First-principles data

With DFT-r2SCAN, we obtain for NbAuGa2 (P4/mmm, #123) an average Bader volume per Nb atom of 15.1 Å^3, an average Bader volume per Au atom of 20.8 Å^3 and an average Bader volume per Ga atom of 14.5 Å^3.
Calculations on SrFe2Ge2 (C2/m) with DFT-r2SCAN yield an elastic stiffness constant C46 of 4.9 GPa.
Calculations on BiSc2IrO8 (Cmmm, #65) with DFT-r2SCAN yield a Pugh's ratio B/G of 2.17, a P-wave velocity VP of 6.44 km/s, a S-wave velocity VS of 3.44 km/s, a Debye-averaged speed of sound of 3.84 km/s, a ΘD of 497 K and a glass limit of κ_lat of 1.4 W/(m K).
Calculations on Ba2CdAs2 (Cmc21, #36) with r²SCAN+rVV10 yield an electron density-of-states effective mass of 0.18 m0, an effective DOS Nc (T = 300 K) of 1.9e+18 cm^-3, an energy difference between the first and second conduction bands of 0.77 eV, a mh* of 0.47 m0, a mdh* of 0.54 m0 and a VB effective density of states at 300 K of 9.9e+18 cm^-3.